[PBE] InGa2PBi2 (No. 119) (remark: doubtful: it includes the strain energy of another functional's geometry): formation enthalpy = -0.01 eV per atom
[LDA] PbSnSTe (No. 25) (remark: doubtful: it includes the strain energy of another functional's geometry): formation enthalpy = -0.33 eV per atom
[rev-vdW-DF2] W3TaS5Se3 (No. 156): formation enthalpy = -0.85 eV per atom
[r²SCAN] MgZnGe2O6 (No. 146) (remark: doubtful: it includes the strain energy of another functional's geometry): formation enthalpy = -2.09 eV per atom
[PBE] Sn4PbSi3 (Pmm2): formation enthalpy = 0.20 eV per atom
[PBE] scandium gallium nitride ScGaN2 (No. 156): formation enthalpy = -0.93 eV per atom
[MACE-MPA-0 (machine-learned potential)] intermetallic TaWNi3Cu (No. 160): formation enthalpy = -0.03 eV per atom
[WC] GeSnO3 (Pm-3m): formation enthalpy = -1.07 eV per atom
[PBEsol] neodymium manganese silicide NdMn2Si2 (No. 139): formation enthalpy = -0.57 eV per atom
[r²SCAN] Cd4SSeTe2 (No. 156): formation enthalpy = -0.63 eV per atom
[r²SCAN] wurtzite gallium(III) arsenide (No. 186): formation enthalpy = -0.45 eV per atom [experiment: GaAs (F-43m): formation enthalpy -71 kJ/mol (298 K)]
[PBE+D3(BJ)] AuAgO8Br2 (No. 160) (remark: doubtful): formation enthalpy = 0.43 eV per atom
[PBEsol] Zr3AlC2 MAX phase: formation enthalpy = -0.82 eV per atom
[PBE] intermetallic WRh3 (No. 194) (remark: doubtful: it includes the strain energy of another functional's geometry): formation enthalpy = -0.25 eV per atom
[PBE] SnGe9 (Imm2) (remark: doubtful: it includes the strain energy of another functional's geometry): formation enthalpy = 0.03 eV per atom
[PBE] intermetallic Co4TiAl3 (No. 229): formation enthalpy = -0.57 eV per atom